Simulation summary

HSE gives the point defect Pd_Ti in rutile (titanium dioxide) (charge +1, spin 1/2, about C1 symmetry, nucleus: O with 3 Ti at 1.92 to 2.03 Å, 2.74 Å from the atom with the most spin, mean of 2 alike) (remark: a lower, rearranged state exists) an isotropic hyperfine parameter a for ¹⁷O of -5.79 MHz, a ¹⁷O anisotropic HFCC A_aniso (A∥ = A_iso + 2A_aniso) of -5.00 MHz, a ¹⁷O CQ of 1.89 MHz, an electric field gradient asymmetry parameter of 0.81, a spin-up minus spin-down electron count in the atom's Voronoi cell of 0.027 electrons and a l = 0 projected spin population in the atom's PAW sphere of 0.001 electrons.